Formula; Symmetry; Case; Functional; Density of electronic states g(E) within roughly 0.4 eV on either side of the Fermi level [states/eV per atom]
Mg5PtZn4; P4/mmm; neutral Pt-on-Zn antisite (8-fold site), 40-atom cell; rev-vdW-DF2; 0.299